DFT results

compound	space group	method	result
intermetallic SrMgAu2Al2	P-3m1	r2SCAN meta-GGA	zz component of the Au electric-field-gradient tensor in its principal axis system 13.4 ×10²¹ V/m²; EFG asymmetry parameter η at the Au site 0.00; magnitude of CQ(Au) 177 MHz; highest NQR transition frequency for Au 88.3 MHz
Pd3PtCu4	P4/mmm	r2SCAN meta-GGA	zz component of the Pt electric-field-gradient tensor in its principal axis system 1.72 ×10²¹ V/m²; EFG asymmetry parameter η at the Pt site 0.00
intermetallic PdAuGa4	I4_1/amd	r2SCAN meta-GGA	zz component of the Au electric-field-gradient tensor in its principal axis system 1.83 ×10²¹ V/m²; EFG asymmetry parameter η at the Au site 0.00
TaRhIrPt	Pmmm	r2SCAN meta-GGA	zz component of the Ir electric-field-gradient tensor in its principal axis system -4.30 ×10²¹ V/m²; EFG asymmetry parameter η at the Ir site 0.87; magnitude of CQ(Ir) 84.7 MHz; highest NQR transition frequency for Ir 47.4 MHz; zz component of the Pt electric-field-gradient tensor in its principal axis system 3.25 ×10²¹ V/m²; EFG asymmetry parameter η at the Pt site 0.79
La5IrAu2N (lanthanum iridium gold nitride)	Cmc2_1	r2SCAN meta-GGA	zz component of the Ir electric-field-gradient tensor in its principal axis system -6.92 ×10²¹ V/m²; EFG asymmetry parameter η at the Ir site 0.26; magnitude of CQ(Ir) 136 MHz; highest NQR transition frequency for Ir 69.0 MHz